Simulation summary

α-cristobalite SiO₂(101) with a single-silanol density of 4.9 × 10^14 cm⁻², etch step (*NH)(*O)2SiF + CH3F(g) → (*O)2SiF2···*NH(CH3) (CH3F adding across the Si-N back bond; NH in place of one of the site's O neighbours), 1.63 nm² cell; r2SCAN+rVV10; Bader charge of the reacting Si at the TS 3.35 e; Bader charge of the reacting N at the TS -1.79 e; Bader charge of the reacting C at the TS 0.15 e; Bader charge of the reacting F at the TS -0.77 e
β-Si3N4(0001) with 6.0 NH2 and 6.0 NH per nm², reaction N-SiH2(NEt2)* + N → N-SiH(NEt2)* + NH (hydrogen abstraction by a radical; following N-H* + SiH2(NEt2)2 → N-SiH2(NEt2)* + HNEt2; the grafted Si is bonded to one NH of the surface), 1.50 nm² cell; r2SCAN+rVV10 (remark: charges from the smooth valence density); q_Bader(reacting Si) at the TS 2.49 e; q_Bader(reacting H) at the TS -0.10 e; q_Bader(reacting N) at the TS -0.29 e